Computed values

We ran DFT-r2SCAN on La3Pd4Si2 [C2/m] and found that its reflectance (450 nm) is 44 %, its reflectance (550 nm) is 47 %, its reflectance (633 nm) is 57 % and its reflectance (650 nm) is 58 %.
When NbV3C2 [Imma] is calculated with DFT-r2SCAN, the reflectance (450 nm) is 51 %, the reflectance (550 nm) is 53 %, the reflectance (633 nm) is 53 % and the reflectance (650 nm) is 53 %.
We ran DFT-r2SCAN on TiNbC2 [R-3m] and found that its reflectance (450 nm) is 43 %, its reflectance (550 nm) is 35 %, its reflectance (633 nm) is 33 % and its reflectance (650 nm) is 34 %.
When Ti2IrTe6 [C2/m] is calculated with r2SCAN+rVV10, the reflectance (450 nm) is 40 %, the reflectance (550 nm) is 38 %, the reflectance (633 nm) is 43 % and the reflectance (650 nm) is 43 %.